Simulation summary

## monoclinic Bi2Sr (P2_1/m)
r2SCAN+rVV10 results
crystallographic density Dx: 8.28 g/cm³
energy above the convex hull of competing phases: -13 meV/atom
cohesive energy of the solid: 3.05 eV per atom
Fermi-level density of states: 0.24 per eV per atom

## triclinic WSrN3 (P1)
r2SCAN meta-GGA results
compression modulus: 114 GPa

## triclinic Au7Ba4SbF32 (P1)
r2SCAN meta-GGA results
crystallographic density Dx: 5.97 g/cm³
energy above the convex hull of competing phases: 54 meV/atom
cohesive energy of the solid: 3.63 eV per atom

## orthorhombic Ni5Fe7 (Cmmm)
r2SCAN meta-GGA results
maximum on-site magnetic moment: 3.02 μ_B
magnetisation μ0M: 2.04 T
absolute spin polarisation at the Fermi level: 59 %
energy gain of the FM state over the most stable alternative spin configuration: 45 meV per magnetic atom